DFT results

Se diffusion along Si⁴⁺–O–Si⁴⁺ in a-SiO2 (model B, crossing 16, ∠Si–O–Si = 130°) at strain ε = -2.1% was studied in PET-MAD (a learned potential), where its E_mig equals 0.97 eV. Within r2SCAN (VASP, on a learned potential's structure, cutoff ev: 450, mesh ang: 32), the P-segregated Σ5(210) boundary in Ir (interstitial position 1) is found to have a grain boundary segregation energy per defect of -2.55 eV. Within r2SCAN (VASP, four layers), oxygen on Re(0001) at +3% strain is found to have an adsorption energy of atomic oxygen at 1/4 monolayer coverage of -3.94 eV. a (21-30) GB in Ru was studied in r2SCAN, where its grain boundary energy per unit area equals 1.87 J/m^2 and its excess volume per unit grain boundary area equals 0.314 Å. the reaction in which AlCl inserts into the bond between H3Si and NH2 was studied in CCSD(T) (Psi4, basis: cc-pV(T+d)Z), where its barrier to insertion equals 63.40 kJ/mol. a Σ5(100) twist grain boundary in Cu with substitutional O at the compressed site was studied in r2SCAN, where its excess volume per unit grain boundary area equals 0.666 Å and its specific grain boundary resistance equals 0.502 fΩ m². substitutional Ga on Si site 1 of plane 3, with 4 Si nearest neighbors, in sample 11 of an amorphous Ti0.50Si0.50 contact to Si was studied in HSE06 + SOC, where its segregation energy E_seg from the bulk equals -0.87 eV and its electron Schottky barrier shift Δφ_Bn equals 0.254 eV. hydrogen diffusing through the Si⁰-Si³⁺-O linkage (entry 52, Si-Si distance 2.31 Å, Si-O-Si bond angle 146°) in model H of the SiO2/Si(110) interface with total charge +1 and +1.0% applied strain was studied in HSE06, where its E_f (relative to the atom in c-Si and the same-charge host) equals -1.70 eV, its ΔE of the hop equals 0.220 eV and its E_mig equals 1.30 eV. Within r2SCAN, a Σ17(410) copper grain boundary with sulfur replacing the host atom at the roomy site is found to have a grain boundary segregation energy per defect of -1.08 eV, a grain boundary energy per unit area of 0.32 J/m^2, an excess volume per unit grain boundary area of 0.982 Å and a specific grain boundary resistance of 0.766 fΩ m². a Σ3 (111) twin boundary in molybdenum was studied in r2SCAN, where its grain boundary energy per unit area equals 2.06 J/m^2, its excess volume per unit grain boundary area equals 0.283 Å and its specific grain boundary resistance equals 0.748 fΩ m². oxygen on a monolayer of Ti on Re(0001) at +3% strain was studied in r2SCAN (our DFT code, free layers: 2, k points: 12, layers: 4), where its adsorption energy of atomic oxygen at 1/4 monolayer coverage equals -6.85 eV. Within BEEF-vdW (VASP), oxygen on a monolayer of Pt on Ru(0001), after 3 L of O2 at 350 K is found to have a differential O adsorption energy at the final coverage of -0.30 eV and an average E_ads of O of -0.25 eV. oxygen on a monolayer of Pt on Ir on Pt(111) was studied in r2SCAN (our DFT code, four layers), where its adsorption energy of atomic oxygen at 1/4 monolayer coverage equals -1.07 eV and its differential O adsorption energy from 1/4 to 1/2 ML equals -0.67 eV. Within r2SCAN, a Σ27(115) iridium grain boundary (second variant) with carbon occupying interstice 1 is found to have a grain boundary segregation energy per defect of -2.07 eV, a grain boundary energy per unit area of 0.0800 J/m^2 and an excess volume per unit grain boundary area of 0.536 Å. oxygen on V(110), after 200 L of O2 at 400 K was studied in kinetic Monte Carlo on the mean of r2SCAN and BEEF-vdW (remark: a bulk oxide is more stable), where its atomic oxygen coverage Θ equals 1 ML. the reaction in which BF inserts into the bond between H3CH2Si and OH was studied in CCSD(T) at the basis limit, where its barrier to insertion equals 33.13 kJ/mol and its ΔE_r equals -218.28 kJ/mol.